{"formula": "SnPt2S6", "sg": "P-31m", "case": "under biaxial strain of +2% in the (0001) plane", "xc": "PBE+D3(BJ)", "remark": "doubtful", "mean electronic relative permittivity": 12.03, "long-wavelength refractive index (mean over directions)": 3.469}
{"formula": "zincblende gallium nitride", "sg": "F-43m", "expt.": "electronic permittivity 5.35 (zinc blende, single crystal, 300 K)", "xc": "DFT-LDA", "mean electronic relative permittivity": 5.747}
{"formula": "Ca2ZnN2", "sg": "I4/mmm", "case": "in the Sr2ZnN2 lattice", "xc": "GGA-PBEsol", "remark": "doubtful", "mean electronic relative permittivity": 6.231, "long-wavelength refractive index (mean over directions)": 2.496}
{"formula": "AlBNP", "sg": "P3m1", "case": "under biaxial strain of -1% in the (0001) plane", "xc": "GGA-PBEsol", "remark": "doubtful", "mean electronic relative permittivity": 7.505, "long-wavelength refractive index (mean over directions)": 2.740}
{"formula": "ordered In0.5Al0.5N", "sg": "P3m1", "xc": "GGA-PBEsol", "remark": "doubtful", "mean electronic relative permittivity": 6.413, "long-wavelength refractive index (mean over directions)": 2.532}
{"formula": "Cs2PtC2", "sg": "P-3m1", "xc": "GGA-PBE", "remark": "doubtful", "mean electronic relative permittivity": 7.259, "long-wavelength refractive index (mean over directions)": 2.694}
{"formula": "wurtzite silicon carbide", "expt.": "electronic permittivity 6.84 (2H, along c), refractive index 2.6686 (2H, at 500 nm); SiC (hexagonal (synthetic moissanite), P63mc): size of the birefringence 0.043 (single crystal, at 589 nm)", "xc": "PBE+D3", "mean electronic relative permittivity": 7.056, "long-wavelength refractive index (mean over directions)": 2.656, "birefringence (extraordinary less ordinary index)": 0.069}
{"formula": "Cs2LiBiBr6", "sg": "Fm-3m", "case": "+0.5% uniaxial strain along [111]", "xc": "GGA-PBEsol", "mean electronic relative permittivity": 3.994, "long-wavelength refractive index (mean over directions)": 1.998, "birefringence (extraordinary less ordinary index)": -0.001}
{"formula": "NaGe2N3", "sg": "Cmc21", "xc": "RPBE", "mean electronic relative permittivity": 5.055, "long-wavelength refractive index (mean over directions)": 2.248}
{"formula": "SrAgSF", "sg": "P4/nmm", "case": "-1.2% uniaxial strain along [001]", "xc": "GGA-PBEsol", "remark": "doubtful", "mean electronic relative permittivity": 5.354, "long-wavelength refractive index (mean over directions)": 2.314}
{"formula": "cubic spinel cadmium indate", "xc": "GGA-PBE", "remark": "doubtful", "mean electronic relative permittivity": 5.258, "long-wavelength refractive index (mean over directions)": 2.293}
{"formula": "orthorhombic SiS2", "sg": "Ibam", "xc": "GGA-PBE", "mean electronic relative permittivity": 4.290, "long-wavelength refractive index (mean over directions)": 2.071}